r2SCAN predicts that GaNiCoTi (F-43m) has a color coordinate L* of 77, an a* of 4, a b* coordinate in CIELAB colour space of 8 and a chroma C* of 9.